Computed values

PBE run on orthorhombic AgCsTe3Zr [Cmcm, #63] finished: magnetic moment = 0.00 Bohr magnetons per atom